First-principles data

IrRhNi2Al4 (11-20) (space group R-3m), 8.3 Å thick film by DFT-PBEsol → electron work function 4.9 eV
LaPdGeP (space group P4/nmm), (100) surface, 12.5 Å film by rev-vdW-DF2 → electron work function 4.0 eV
TaV5C4 (space group C2/m), (100) surface, 6.1 Å film by DFT-r2SCAN → electron work function 4.3 eV
Rb2TaF2Br4 (1 1 0) (space group C2/m), 5.9 Å thick film by HSE03+SOC → electron work function 3.8 eV
Pt, film, in (111) orientation,, thickness of about 9 Å, with substitution of the outermost Pt by Pd by HISS → electron work function 5.4 eV
Pd5Ni (1 0 1) (space group P4/mmm), 5.3 Å thick film by HISS (remark: doubtful) → electron work function 4.7 eV
Zr4NbZn5 (1 1 0) (space group P4/mmm), 9.5 Å thick film by DFT-HSE06 → electron work function 4.1 eV
MgAg2TeSe4 (space group Imma), (110) surface, 8.3 Å film by DFT-PBEsol → electron work function 4.8 eV